Calculated properties

PBEsol run on ordered In₀.₅Ga₀.₅P₀.₅Sb₀.₅ in #25, -0.8% (010) biaxial strain finished: energy relative to the unstrained cell = 1.316 meV/atom, mean in-plane stress, positive in tension = -0.929 GPa
PBE run on intermetallic ErFe₆Ga₆ in #71 finished: energy of formation = -0.32 eV per atom
PBE run on BaGaAlTe4 in I222 finished: energy of formation = -0.84 eV per atom
PBE run on CoRu2Cu in P-6m2 finished: net moment = 0.31 μB per atom
GFN1-xTB (tight binding) run on ordered AlP₀.₂₅As₀.₅Sb₀.₂₅ in #25, +1% (001) biaxial strain finished: energy relative to the unstrained cell = 1.090 meV/atom, mean in-plane stress, positive in tension = 0.765 GPa
GFN1-xTB (tight binding) run on indium gallium phosphide In₅GaP₆ in #156, +1.5% strain along [0001], no Poisson relaxation finished: energy relative to the unstrained cell = 2.096 meV/atom, uniaxial stress, positive in tension = 1.752 GPa
PBE+D3(BJ) run on NbSnS4 in P-6m2 (remark: without LO-TO splitting) finished: top optical phonon = 367 cm⁻¹
PBEsol run on KAgCl2 in Cm finished: mean electron mass = 0.40 electron masses
r²SCAN+D4 run on chalcopyrite MgSiN₂, biaxially strained by -3.6% in the (001) plane, cell otherwise fixed finished: energy relative to the unstrained cell = 40.80 meV/atom, mean in-plane stress, positive in tension = -18.37 GPa
PBE run on L10 PdPt in #123 finished: density of states within about 0.2 eV of the Fermi level = 1.759 states/eV per atom, mean Fermi velocity = 3.451 10⁵ m/s
PBE run on intermetallic SmNi₃Ga₂ in #189 finished: lattice constant a = 8.847 Å, lattice constant c = 4.100 Å
LDA run on magnesium oxide MgO in #136 finished: lowest optical phonon at the zone centre (negative if imaginary) = 103.7 cm⁻¹, mean electronic relative permittivity = 2.905, long-wavelength refractive index (mean over directions) = 1.705, birefringence (extraordinary less ordinary index) = -0.017 [experiment: MgO (Fm-3m): refractive index 1.71 (at about 1-5 um); MgO (cubic, Fm-3m): electronic permittivity 2.964]
PBE run on rock-salt PbSe in Fm-3m finished: density = 7.913 g/cm³, mean distance to the nearest neighbour = 3.108 Å, lattice constant a = 6.216 Å, mean distance from the Se site to its 6 nearest neighbours = 3.108 Å [experiment: density 8.1 g/cm³ (clausthalite, cubic, single crystal), a = 6.117 Å (cubic)]
GFN1-xTB (tight binding) run on AlB3N2As2 in P3m1 finished: volume = 11.3 Å³ per atom
PBEsol run on Hg6 S1 Se5 in #146 finished: energy of formation = -0.20 eV per atom
rVV10 run on W2SeTe3 in P3m1, +1.2% biaxial strain in the (0001) plane finished: lattice constant a = 3.576 Å, lattice constant c = 13.90 Å, density = 8.945 g/cm³, mean distance to the nearest neighbour = 2.716 Å, shortest distance from Se to its first shell of neighbours = 2.615 Å, longest distance from Se to its first shell of neighbours = 2.615 Å